Simulation summary

* CdCO3 (R32): HSE06 computed least direct gap 5.90 eV